ThNi<sub>2</sub>Ge<sub>2</sub> (I4/mmm) was studied in r2SCAN meta-GGA, where its average Bader charge of Th equals 1.82 e, its average Bader charge of Ni equals -0.40 e and its average Bader charge of Ge equals -0.52 e. Within r2SCAN meta-GGA, CePu2H8 (Immm) is found to have an average Bader charge of Ce of 1.75 e, an average Bader charge of Pu of 1.61 e and an average Bader charge of H of -0.62 e. Cu<sub>2</sub>NiF<sub>8</sub> (P2<sub>1</sub>/c) was studied in r²SCAN+U, where its average Bader charge of Cu equals 1.60 e, its average Bader charge of Ni equals 1.59 e and its average Bader charge of F equals -0.60 e. C7H4INO4 (P21/c) was studied in r²SCAN+rVV10, where its average Bader charge of C equals 0.25 e, its average Bader charge of H equals 0.27 e, its average Bader charge of O equals -0.84 e, its average Bader charge of N equals 0.34 e and its average Bader charge of I equals 0.24 e. Within r2SCAN meta-GGA, Dy<sub>2</sub>Rh<sub>3</sub>Ge<sub>5</sub> (Ibam) is found to have an average Bader charge of Dy of 1.66 e, an average Bader charge of Rh of -0.88 e and an average Bader charge of Ge of -0.14 e. Within r²SCAN+rVV10, Tl<sub>3</sub>ThSb<sub>3</sub>Se<sub>8</sub> (R-3m) is found to have an average Bader charge of Tl of 0.55 e, an average Bader charge of Th of 2.20 e, an average Bader charge of Sb of 1.04 e and an average Bader charge of Se of -0.87 e. Within r²SCAN+rVV10, C10H8I3InO2 (P-1) is found to have an average Bader charge of In of 1.22 e, an average Bader charge of H of 0.10 e, an average Bader charge of C of 0.18 e, an average Bader charge of O of -1.17 e and an average Bader charge of I of -0.50 e. MgNi<sub>2</sub>Ir (Cmmm) was studied in r2SCAN meta-GGA, where its average Bader charge of Mg equals 1.58 e, its average Bader charge of Ni equals -0.37 e and its average Bader charge of Ir equals -0.84 e. Within r2SCAN meta-GGA, ZnNbO3F (C2/m) is found to have an average Bader charge of Zn of 1.46 e, an average Bader charge of Nb of 2.84 e, an average Bader charge of O of -1.17 e and an average Bader charge of F of -0.78 e. Zn3TeO6 (C2/c) was studied in r2SCAN meta-GGA, where its average Bader charge of Zn equals 1.38 e, its average Bader charge of Te equals 3.45 e and its average Bader charge of O equals -1.26 e. AgMn<sub>5</sub>Cl<sub>12</sub> (C2/m) was studied in r²SCAN+U+rVV10, where its average Bader charge of Ag equals 0.83 e, its average Bader charge of Mn equals 1.45 e and its average Bader charge of Cl equals -0.67 e. Within r²SCAN+U, PaGeMoO<sub>6</sub> (P-31c) is found to have an average Bader charge of Pa of 2.98 e, an average Bader charge of Ge of 2.51 e, an average Bader charge of Mo of 2.06 e and an average Bader charge of O of -1.26 e. Within r2SCAN meta-GGA, HfPd9Zn2 (P4/mmm) is found to have an average Bader charge of Hf of 1.87 e, an average Bader charge of Pd of -0.33 e and an average Bader charge of Zn of 0.55 e. Ag<sub>4</sub>AuGa (Amm2) was studied in r2SCAN meta-GGA, where its average Bader charge of Ag equals 0.02 e, its average Bader charge of Au equals -0.30 e and its average Bader charge of Ga equals 0.21 e. Within r2SCAN meta-GGA, WFe4Zn (F-43m) is found to have an average Bader charge of W of 0.28 e, an average Bader charge of Fe of -0.11 e and an average Bader charge of Zn of 0.18 e. Within r²SCAN+rVV10, RhPtSb<sub>6</sub> (C2/m) is found to have an average Bader charge of Rh of -0.60 e, an average Bader charge of Pt of -0.89 e and an average Bader charge of Sb of 0.25 e. Within r2SCAN meta-GGA, Ge<sub>11</sub>Si<sub>18</sub>P<sub>3</sub> (P1) is found to have an average Bader charge of Ge of -0.16 e, an average Bader charge of Si of 0.29 e and an average Bader charge of P of -1.18 e. Within r2SCAN meta-GGA, BiSbO4 (Cmcm) is found to have an average Bader charge of Bi of 2.03 e, an average Bader charge of Sb of 3.19 e and an average Bader charge of O of -1.30 e. Sc<sub>3</sub>CuAu<sub>2</sub> (P4/mmm) was studied in r2SCAN meta-GGA, where its average Bader charge of Sc equals 1.60 e, its average Bader charge of Cu equals -1.45 e and its average Bader charge of Au equals -1.68 e. Rh<sub>3</sub>Ga<sub>16</sub> (Ccce) was studied in r2SCAN meta-GGA, where its average Bader charge of Rh equals -1.00 e and its average Bader charge of Ga equals 0.19 e. Within r²SCAN+rVV10, Ba2Pd3InSb4 (P-4m2) is found to have an average Bader charge of Ba of 1.28 e, an average Bader charge of Pd of -0.63 e, an average Bader charge of In of 0.33 e and an average Bader charge of Sb of -0.25 e. Y<sub>2</sub>AgSe (Cmcm) was studied in r2SCAN meta-GGA, where its average Bader charge of Y equals 1.66 e, its average Bader charge of Ag equals -1.68 e and its average Bader charge of Se equals -1.65 e. Within r²SCAN+U, RbNaCu<sub>2</sub>F<sub>6</sub> (Pmmm) is found to have an average Bader charge of Rb of 0.90 e, an average Bader charge of Na of 0.93 e, an average Bader charge of Cu of 1.45 e and an average Bader charge of F of -0.79 e. Co<sub>9</sub>Ge<sub>4</sub>B<sub>2</sub> (I-42m) was studied in r2SCAN meta-GGA, where its average Bader charge of Co equals 0.03 e, its average Bader charge of Ge equals 0.07 e and its average Bader charge of B equals -0.29 e. Ca<sub>4</sub>Pt<sub>3</sub>Cu (Pmm2) was studied in r2SCAN meta-GGA, where its average Bader charge of Ca equals 1.37 e, its average Bader charge of Pt equals -1.56 e and its average Bader charge of Cu equals -0.80 e. Cs<sub>2</sub>HPO<sub>4</sub>·2H<sub>2</sub>O (P2<sub>1</sub>/c) was studied in r2SCAN meta-GGA, where its average Bader charge of Cs equals 0.91 e, its average Bader charge of H equals 0.63 e, its average Bader charge of P equals 3.85 e and its average Bader charge of O equals -1.47 e. Tl<sub>2</sub>IrBr<sub>2</sub>Cl<sub>4</sub> (C2/m) was studied in r²SCAN+rVV10, where its average Bader charge of Tl equals 0.78 e, its average Bader charge of Ir equals 1.08 e, its average Bader charge of Br equals -0.35 e and its average Bader charge of Cl equals -0.48 e. ordered Hf<sub>0.5</sub>Zr<sub>0.5</sub>Si (P2<sub>1</sub>/m) was studied in r2SCAN meta-GGA, where its average Bader charge of Hf equals 1.36 e, its average Bader charge of Zr equals 1.35 e and its average Bader charge of Si equals -1.35 e. Ni<sub>2</sub>VSe<sub>3</sub> (P2<sub>1</sub>/m) was studied in r²SCAN+rVV10, where its average Bader charge of Ni equals 0.17 e, its average Bader charge of V equals 1.32 e and its average Bader charge of Se equals -0.55 e. Y<sub>3</sub>Pd<sub>12</sub>Cu (P4/mmm) was studied in r2SCAN meta-GGA, where its average Bader charge of Y equals 1.74 e, its average Bader charge of Pd equals -0.46 e and its average Bader charge of Cu equals 0.30 e. Mg<sub>2</sub>P<sub>2</sub>Se<sub>6</sub> (C2/m) was studied in r²SCAN+rVV10, where its average Bader charge of Mg equals 1.67 e, its average Bader charge of P equals 0.43 e and its average Bader charge of Se equals -0.70 e. Within r2SCAN meta-GGA, YRu<sub>2</sub>RhC (P4/mmm) is found to have an average Bader charge of Y of 1.68 e, an average Bader charge of Ru of -0.18 e, an average Bader charge of Rh of -0.34 e and an average Bader charge of C of -0.98 e.